| Compound | Symmetry | System | Theory | Remark | Result | measured |
|---|---|---|---|---|---|---|
| monoclinic zirconia | - | vacancy on the O sublattice neighboring Ge replacing Zr, ground-state configuration in each charge state | hybrid DFT (HSE06) | not checked against measurements | (0/−) charge transition level above the VBM 4.18 eV; pressure dependence of the (0/-1) level above EV, d(ET − EV)/dP 3 meV/GPa; pressure coefficient of the depth of the (0/-1) charge transition level below the conduction band edge -6 meV/GPa | - |
| IGZO | P2/m | vacancy on the O sublattice neighboring Ga on the Zn site, cation-ordered structure, O site coordinated by 2 Ga + 2 Zn, average distance 1.99 Å, total magnetic moment 1 μB for q = +2 and 0 μB for q = +1, metastable configuration for q = +2 | DFT (r2SCAN) | one charge is never the lowest (negative U); the pair isn't bound at some charges; this method missed its lab check | (2+/+) charge transition level above the VBM 0.69 eV; (2+/+) charge transition level below the CBM 1.10 eV | - |
| hexagonal boron nitride | - | W interstitial | r2SCAN+rVV10 with HSE06 band edges | a lower state may be missing; spin-orbit coupling matters here, and is left out; less sure for a partly filled d or f shell; the host's gap may be too narrow | (+/0) charge transition level above the VBM 2.72 eV; (+/0) charge transition level below the CBM 2.80 eV | - |
| YAG (YAG) | - | Ru replacing Y | DD-RSH-CAM | less sure for a partly filled d or f shell; the carriers may be the host's own; a charge may not be stable; the host's gap may be too wide | (3+/2+) charge transition level above the VBM 0.79 eV; (3+/2+) charge transition level below the CBM 7.30 eV; (2−/3−) charge transition level above the VBM 7.46 eV; (2−/3−) charge transition level below the CBM 0.63 eV | - |
| cubic perovskite strontium titanate | - | B replacing O | HSE06 + a hydrogenic model with r2SCAN's band mass | an unsure finite-size correction; the host's gap is unsure | (5+/4+) charge transition level above the VBM 3.31 eV; (5+/4+) charge transition level below the CBM 0.03 eV | - |
| alpha-quartz SiO2 | P3221 | Ga on Si's site next to interstitial H, net spin 1 μB at charge -1 and 0 μB at charge -2, in a metastable form at charge -1 | DD-r2SCAN | one charge is never the lowest (negative U); the pair isn't bound at some charges | (−/2−) charge transition level above the VBM 7.66 eV; (−/2−) charge transition level below the CBM 2.92 eV | - |
| ZrNCl (β form, freestanding monolayer) with Re in place of one Zr atom | - | - | rev-vdW-DF2 | such values missed their lab check | (2+/+) charge transition level above the VBM 0.37 eV; (2+/+) charge transition level below the CBM 1.54 eV; Fermi-level position of the +2/+1 charge-state transition, with the vacuum level as zero -6.51 eV | - |
| zircon (ZrSiO₄) | - | Cu interstitial | r2SCAN with HSE06 band edges | a lower state may be missing; less sure for a partly filled d or f shell; the carriers may be the host's own; the host's gap may be too narrow | (2+/+) charge transition level above the VBM 2.07 eV; (2+/+) charge transition level below the CBM 4.37 eV | - |
| wurtzite zinc oxide | - | H interstitial neighboring a vacancy on the O sublattice, spin state with total moment 0 μB for defect charge +3 and 1 μB for defect charge +2, metastable form of the defect at charge +2 | hybrid DFT (HSE06) | one charge is never the lowest (negative U); the pair isn't bound at some charges | (3+/2+) charge transition level above the VBM 1.81 eV; (3+/2+) charge transition level below the CBM 0.73 eV | - |
| fluorite calcium fluoride | - | H interstitial neighboring a vacancy on the Ca sublattice, ground-state configuration in each charge state | hybrid DFT (HSE06) | not checked against measurements | (0/−) charge transition level above the VBM 1.47 eV; pressure dependence of the (0/-1) level above EV, d(ET − EV)/dP 30 meV/GPa; pressure coefficient of the depth of the (0/-1) charge transition level below the conduction band edge 46 meV/GPa | - |
| β-silicon nitride | - | Ir replacing Si | DD-RSH-CAM | spin-orbit coupling matters here, and is left out; less sure for a partly filled d or f shell; an unsure finite-size correction; the carriers may be the host's own; a charge may not be stable | (4−/5−) charge transition level above the VBM 6.23 eV; (4−/5−) charge transition level below the CBM 0.65 eV | - |
| a-SiOₓ with x = 1.75 and one extra Cu atom | - | cell average, taking the minimum-energy configuration from each cell | DD-PBE0 on r2SCAN geometries | not checked against measurements; the glass is a bond-switching model; charge or spin leaves the guest in some cells | (2+/+) charge transition level above the VBM 0.53 eV | - |
| vacancy on the Sn site of free-standing puckered single-layer SnSe | - | - | dielectric-dependent range-separated hybrid r2SCAN | such values missed their lab check | (0/2−) charge transition level above the VBM 0.88 eV; (0/2−) charge transition level below the CBM 1.31 eV; Fermi-level position of the 0/-2 charge-state transition, with the vacuum level as zero -4.20 eV | - |
| S interstitial inside the layer of free-standing monolayer 2H-MoS₂ | - | - | rev-vdW-DF2 | the same atoms are lower as another defect; such values missed their lab check | (2+/+) charge transition level above the VBM -0.23 eV; (2+/+) charge transition level below the CBM 1.96 eV; Fermi-level position of the +2/+1 charge-state transition, with the vacuum level as zero -6.39 eV; (+/0) charge transition level above the VBM 0.30 eV; (+/0) charge transition level below the CBM 1.43 eV; Fermi-level position of the +1/0 charge-state transition, with the vacuum level as zero -5.86 eV | - |
| H adsorbed on free-standing single-layer 2H-WTe₂ | - | - | rev-vdW-DF2 | the same atoms are lower as another defect; such values missed their lab check | (+/0) charge transition level above the VBM 0.65 eV; (+/0) charge transition level below the CBM 0.44 eV; Fermi-level position of the +1/0 charge-state transition, with the vacuum level as zero -4.24 eV; (0/−) charge transition level above the VBM 1.02 eV; (0/−) charge transition level below the CBM 0.08 eV; Fermi-level position of the 0/-1 charge-state transition, with the vacuum level as zero -3.88 eV | - |
| silicon-I | - | Mo at a substitutional site, net magnetization 2 μB (q = 0), 1 μB (q = -1) | HISS | one charge would lose its carrier to a band; this method missed its lab check | (0/−) charge transition level above the VBM 1.45 eV; (0/−) charge transition level below the CBM -0.03 eV | Si (Fd-3m): defect level above the valence band = 0.3 eV (for Mo, acceptor) |
| zinc blende indium arsenide | F-43m | Li replacing In | HSE06 + a hydrogenic model with r2SCAN's band mass | spin-orbit coupling matters here, and is left out; this method missed its lab check | (0/−) charge transition level above the VBM 0.02 eV; (0/−) charge transition level below the CBM 0.40 eV; (−/2−) charge transition level above the VBM 0.09 eV; (−/2−) charge transition level below the CBM 0.33 eV | - |
| arsenic triselenide | C2/m | Cl interstitial | DD-RSH-CAM | a lower state may be missing; not converged with the cell's size; this method missed its lab check | (+/−) charge transition level above the VBM 0.57 eV; (+/−) charge transition level below the CBM 0.36 eV | - |
| rutile (titanium dioxide) | - | Pt replacing Ti | G0W0@r2SCAN + r2SCAN relaxation energies | spin-orbit coupling matters here, and is left out; less sure for a partly filled d or f shell; a charge may not be stable; the host's gap is unsure; a doubtful quasiparticle; not converged with the cell's size; not checked against measurements | (−/2−) charge transition level above the VBM 2.85 eV | - |
| carbon | Fd-3m | Si at a substitutional site neighboring N at a substitutional site, ground-state configuration in each charge state | hybrid DFT (HSE06) | - | (+/0) charge transition level above the VBM 3.48 eV; pressure dependence of the (+1/0) level above EV, d(ET − EV)/dP 12 meV/GPa; pressure coefficient of the depth of the (+1/0) charge transition level below the conduction band edge -6 meV/GPa | - |
| 2H-molybdenum diselenide | P6₃/mmc | Sn replacing Mo | G0W0@r2SCAN + r2SCAN+rVV10 relaxation energies | not converged with the cell's size; not checked against measurements | (−/2−) charge transition level above the VBM 0.95 eV | - |
| silicon carbodiimide nitride | Aea2 | As interstitial | hybrid DFT (HSE06) | a lower state may be missing; the host's gap may be too narrow; this method missed its lab check | (0/−) charge transition level above the VBM 2.95 eV; (0/−) charge transition level below the CBM 2.86 eV | - |
| 4H-silicon carbide | - | S replacing C, ground-state configuration in each charge state | DFT (r2SCAN) | not checked against measurements | (2+/+) charge transition level above the VBM 2.01 eV; pressure dependence of the (+2/+1) level above EV, d(ET − EV)/dP 3 meV/GPa; pressure coefficient of the depth of the (+2/+1) charge transition level below the conduction band edge -1 meV/GPa | - |
| ferroelectric lithium niobate | R3c | S replacing O | G0W0@r2SCAN + r2SCAN relaxation energies | the host's gap is unsure; the carriers probably lie mostly on the host's atoms; not converged with the cell's size; not checked against measurements | (2+/0) charge transition level above the VBM 2.77 eV | - |